Calculated properties

## Ni4Pd3Co in P4/mmm
r²SCAN results
density of states within about 0.2 eV of the Fermi level: 1.122 states/eV per atom
spin polarisation near the Fermi level: -73.24 %
largest spin moment on one atom: 2.074 μB

## Pt2CoAl3 in P4/mmm
LDA results
density of states within about 0.2 eV of the Fermi level: 0.551 states/eV per atom